DFT results

Formula; Symmetry; System; Method; Result
intermetallic Rh3Sn4; R-3m; Cu substitutional on Rh (next to 2 Rh and 6 Sn), site fraction 1/12; MACE-MPA-0 (machine-learned potential); energy of substitution 0.8 eV
FeCo3Si4 (iron cobalt silicide); R3; neutral Co on the Si site (next to 5 Co, 2 Fe and 6 Si), 32-atom host supercell, chemical potentials taken from the elemental phases; r2SCAN; E_f 1.2 eV